DFT results

r2SCAN gives LaYRh2 [Amm2] an optical absorption per unit volume of a small spherical particle in water between 400 and 700 nm of 13 μm²/μm³ and an optical absorption per unit volume of a small spherical particle in water between 700 and 1350 nm of 3.7 μm²/μm³.
r2SCAN gives rhombohedral Ti2GeC [R-3m] an optical absorption per unit volume of a small spherical particle in water between 400 and 700 nm of 12 μm²/μm³ and an optical absorption per unit volume of a small spherical particle in water between 700 and 1350 nm of 6.1 μm²/μm³.
r2SCAN gives monoclinic Hf2RhAu6 [C2/m] an optical absorption per unit volume of a small spherical particle in water between 400 and 700 nm of 12 μm²/μm³ and an optical absorption per unit volume of a small spherical particle in water between 700 and 1350 nm of 5.1 μm²/μm³.
r2SCAN predicts that hexagonal Y3Zr3Rh9Si2 [P-62m] has an optical absorption per unit volume of a small spherical particle in water between 400 and 700 nm of 14 μm²/μm³ and an optical absorption per unit volume of a small spherical particle in water between 700 and 1350 nm of 4.9 μm²/μm³.
r²SCAN+rVV10 predicts that orthorhombic K2Ag2Te3 [Cmcm] has an optical absorption per unit volume of a small spherical particle in water between 400 and 700 nm of 5.3 μm²/μm³ and an optical absorption per unit volume of a small spherical particle in water between 700 and 1350 nm of 3.3 μm²/μm³.
r2SCAN predicts that tetragonal SrAl2 [P4/nmm] has an optical absorption per unit volume of a small spherical particle in water between 400 and 700 nm of 13 μm²/μm³ and an optical absorption per unit volume of a small spherical particle in water between 700 and 1350 nm of 3.5 μm²/μm³.
r2SCAN gives tetragonal Ba2Sr2Pd [P4/mmm] an optical absorption per unit volume of a small spherical particle in water between 400 and 700 nm of 44 μm²/μm³ and an optical absorption per unit volume of a small spherical particle in water between 700 and 1350 nm of 8.5 μm²/μm³.
r2SCAN predicts that monoclinic Yb2YSbO6 [P21/c] has an optical absorption per unit volume of a small spherical particle in water between 400 and 700 nm of 8.1 μm²/μm³ and an optical absorption per unit volume of a small spherical particle in water between 700 and 1350 nm of 5.0 μm²/μm³.
r2SCAN predicts that Y3Cu2Sn4 [C2/m] has an optical absorption per unit volume of a small spherical particle in water between 400 and 700 nm of 15 μm²/μm³ and an optical absorption per unit volume of a small spherical particle in water between 700 and 1350 nm of 5.3 μm²/μm³.
r2SCAN gives La2Pd9Ag [P4/mmm] an optical absorption per unit volume of a small spherical particle in water between 400 and 700 nm of 13 μm²/μm³ and an optical absorption per unit volume of a small spherical particle in water between 700 and 1350 nm of 6.1 μm²/μm³.
r²SCAN+rVV10 gives monoclinic BaGeP [P21/m] an optical absorption per unit volume of a small spherical particle in water between 400 and 700 nm of 13 μm²/μm³ and an optical absorption per unit volume of a small spherical particle in water between 700 and 1350 nm of 8.5 μm²/μm³.
r2SCAN gives tetragonal TaRh2Cu [P4/mmm] an optical absorption per unit volume of a small spherical particle in water between 400 and 700 nm of 6.1 μm²/μm³ and an optical absorption per unit volume of a small spherical particle in water between 700 and 1350 nm of 2.1 μm²/μm³.